Simulation summary

r2SCAN gives Ca2TaO3 (space group #12) (remark: doubtful: the cells may be in different spin or electronic states, so their differences needn't come from the stated change) an average nearest-neighbour interatomic distance of 2.287 angstrom, a unit-cell parameter a of 5.562 angstrom, a cell parameter along the b axis of 10.28 angstrom, a c lattice constant of 3.115 angstrom and an average distance from the Ta site to its 6 nearest neighbors of 2.284 angstrom.
r2SCAN+D3(BJ) predicts that C10H8N6 (space group P21/c) (+2.25% shear strain between [100] and [010]) has an E(ε) − E(0) of 0.116 meV/atom and a shear stress of 0.174 GPa.